Crystal & Space group & Functional & Result \\
\hline
Y2Cu3Ga6 & P-62m & r²SCAN & density of states at the Fermi level 0.50 per eV per atom \\
Fe3Pd12Cu & P4/mmm & r²SCAN & NN Fe–Pd separation 2.68 angstrom; nearest-neighbour Pd–Pd distance 2.72 angstrom; NN Pd–Cu separation 2.73 angstrom \\
Sr$_2$Pd$_3$Ga$_4$Ge & P$\bar{4}$m2, no. 115 & r²SCAN & EFG V$_{zz}$ (Sr) 2.56 ×10²¹ V/m²; asymmetry parameter η of the Sr EFG tensor 0.83; size of the Sr NMR quadrupolar coupling C$_Q$ 18.9 MHz; maximum strontium nuclear quadrupole resonance (NQR) frequency 2.96 MHz; EFG V$_{zz}$ (Ge) -9.80 ×10²¹ V/m²; asymmetry parameter η of the Ge EFG tensor 0.00 \\
KCdPuCl$_6$ & P$\bar{3}$1c, no. 163 & r²SCAN+U & J$_s$ 0.20 T \\